DFT results

| Crystal | Case | Method | Remark | C_Q (e²qQ/h) of ²H [MHz] | Quadrupole asymmetry parameter η |
|---|---|---|---|---|---|
| amorphous InGaZnO₄ (a-InGaZnO₄) | H atom (neighbours Ga at 1.66 Å (which has 4 O), Ga at 1.83 Å (4 O); nearest O at 2.38 and 2.40 Å) at an O vacancy holding one H (charge -1; as H on metal; the missing O was bonded to 2 Ga and 1 Zn; nearest metals Ga at 1.4 Å, Zn at 1.9 Å, Ga at 2.3 Å, Ga at 3.0 Å and Zn at 3.4 Å) | LAK on r2SCAN geometries | such values missed their lab check, which had only other elements; a learned potential made the glass; it may ionize in a larger cell; metals trap two of the electrons, and in HSE06 such forms are almost never as stable as charge +1 | 0.052 | 0.71 |
| amorphous ternary oxide containing indium and gallium in a mole ratio of 2 to 1 | H atom (of a hydroxyl; nearest O at 0.971 and 2.42 Å; its O has In at 2.22 Å (which has 5 O), Ga at 2.22 Å (6 O), In at 2.43 Å (6 O)) at interstitial H (charge +1; as a hydroxyl; nearest metals In at 2.6 Å, Ga at 2.6 Å, In at 2.7 Å, In at 2.8 Å and In at 3.5 Å) | LAK on r2SCAN geometries | such values missed their lab check, which had only other elements; a learned potential made the glass | 0.287 | 0.01 |
| amorphous ternary oxide containing indium and gallium in a mole ratio of 1 to 5 | H atom (of a hydroxyl; nearest O at 0.987 and 1.71 Å; its O has Ga at 1.84 Å (which has 4 O), In at 2.15 Å (6 O)) at interstitial H (charge +1; as a hydroxyl; nearest metals Ga at 2.2 Å, Ga at 2.5 Å, In at 2.6 Å, Ga at 2.8 Å and Ga at 3.0 Å) | HSE06 on r2SCAN geometries | such values missed their lab check, which had only other elements; a learned potential made the glass | 0.224 | 0.14 |
| amorphous In-Ga oxide (In:Ga = 1:2) | H atom (of a hydroxyl; nearest O at 0.986 and 1.74 Å; its O has Ga at 1.86 Å (which has 4 O), In at 2.26 Å (5 O)) at interstitial H (charge -1; as a hydroxyl; nearest metals Ga at 2.4 Å, In at 2.7 Å, Ga at 2.8 Å, Ga at 3.1 Å and Ga at 3.2 Å) | LAK on r2SCAN geometries | such values missed their lab check, which had only other elements; a learned potential made the glass; metals trap two of the electrons, and in HSE06 such forms are almost never as stable as charge +1; includes a lasting rearrangement of the glass | 0.230 | 0.09 |
| amorphous In-Ga-Zn-O (In:Ga:Zn = 2:1:3) | H atom (neighbours In at 1.88 Å (which has 5 O), In at 2.20 Å (5 O); nearest O at 2.76 and 2.79 Å) at an O vacancy holding one H (charge -1; as H on metal; the missing O was bonded to 2 In, 1 Ga and 1 Zn; nearest metals In at 2.0 Å, In at 2.2 Å, Zn at 2.5 Å, Ga at 3.0 Å and Zn at 3.1 Å) | r2SCAN | such values missed their lab check, which had only other elements; a learned potential made the glass; metals trap two of the electrons, and in HSE06 such forms are almost never as stable as charge +1 | 0.046 | 0.07 |
| amorphous In-Ga-Zn-O (In:Ga:Zn = 2:1:2) | H atom (of a hydroxyl; nearest O at 1.000 and 1.67 Å; its O has Ga at 2.00 Å (which has 5 O), In at 2.13 Å (5 O), In at 2.47 Å (5 O)) at interstitial H (charge +1; as a hydroxyl; nearest metals Zn at 2.5 Å, Ga at 2.5 Å, Zn at 2.5 Å, In at 2.7 Å and In at 2.7 Å) | r2SCAN | such values missed their lab check, which had only other elements; a learned potential made the glass; includes a lasting rearrangement of the glass | 0.194 | 0.05 |
| amorphous ternary oxide containing indium and zinc in a mole ratio of 1 to 3 | H atom (of a hydroxyl; nearest O at 0.993 and 1.86 Å; its O has Zn at 1.99 Å (which has 4 O), Zn at 1.99 Å (3 O), Zn at 2.25 Å (4 O)) at an O vacancy holding two H (charge +2; as one H on metal and a hydroxyl; the missing O was bonded to 4 Zn; nearest metals Zn at 1.9 Å, Zn at 1.9 Å, Zn at 2.1 Å, Zn at 3.2 Å and Zn at 3.4 Å) | r2SCAN | such values missed their lab check, which had only other elements; a learned potential made the glass | 0.216 | 0.04 |
| amorphous Ga₂O₃ (a-Ga₂O₃) | H atom (neighbours Ga at 1.55 Å (which has 4 O), Ga at 1.95 Å (3 O); nearest O at 2.54 and 2.55 Å) at an O vacancy holding one H (charge -1; as H on metal; the missing O was bonded to 3 Ga; nearest metals Ga at 1.5 Å, Ga at 1.8 Å, Ga at 2.2 Å, Ga at 3.3 Å and Ga at 3.4 Å) | LAK on r2SCAN geometries | such values missed their lab check, which had only other elements; a learned potential made the glass; metals trap two of the electrons | 0.087 | 0.20 |
| amorphous ternary oxide containing indium and zinc in a mole ratio of 1 to 1 | H atom (neighbours Zn at 1.62 Å (which has 3 O), Zn at 1.85 Å (4 O); nearest O at 2.73 and 2.84 Å) at an O vacancy holding one H (charge -1; as H on metal; the missing O was bonded to 1 In and 2 Zn; nearest metals Zn at 1.7 Å, Zn at 1.9 Å, In at 2.1 Å, Zn at 3.3 Å and Zn at 3.5 Å) | HSE06 on r2SCAN geometries | such values missed their lab check, which had only other elements; a learned potential made the glass; it may ionize in a larger cell; metals trap two of the electrons, and in HSE06 such forms are almost never as stable as charge +1 | 0.064 | 0.19 |
| amorphous In-Ga-Zn-O (In:Ga:Zn = 10:1:1) | H atom (neighbours In at 1.76 Å (which has 4 O), In at 2.25 Å (3 O); nearest O at 2.38 and 2.63 Å) at an O vacancy with one H 2.3 Å away (charge -1; as H on metal; the missing O was bonded to 3 In; the metals nearest to the vacant site are In at 1.5 Å, In at 1.9 Å, In at 2.3 Å, In at 3.1 Å and In at 3.5 Å) | HSE06 on r2SCAN geometries | such values missed their lab check, which had only other elements; a learned potential made the glass; it may ionize in a larger cell; metals trap two of the electrons, and in HSE06 such forms are almost never as stable as charge +1 | 0.049 | 0.21 |
| amorphous In-Ga oxide (In:Ga = 1:1) | H atom (of a hydroxyl; nearest O at 1.007 and 1.60 Å; its O has Ga at 1.92 Å (which has 4 O), In at 2.14 Å (5 O)) at interstitial H (charge -1; as a hydroxyl; nearest metals Ga at 2.3 Å, Ga at 2.5 Å, In at 2.5 Å, In at 3.2 Å and In at 3.2 Å) | LAK on r2SCAN geometries | such values missed their lab check, which had only other elements; a learned potential made the glass; metals trap two of the electrons, and in HSE06 such forms are almost never as stable as charge +1; includes a lasting rearrangement of the glass | 0.168 | 0.19 |
| amorphous In-Ga-Zn-O (In:Ga:Zn = 5:1:6) | H atom (neighbours Zn at 1.60 Å (which has 3 O), Zn at 1.72 Å (4 O); nearest O at 2.66 and 2.70 Å) at interstitial H (charge -1; as H on metal; nearest metals Zn at 1.6 Å, Zn at 1.7 Å, In at 3.1 Å, In at 3.4 Å and Zn at 3.4 Å) | LAK on r2SCAN geometries | such values missed their lab check, which had only other elements; a learned potential made the glass; usually not the lowest form at this charge; includes a lasting rearrangement of the glass | 0.070 | 0.46 |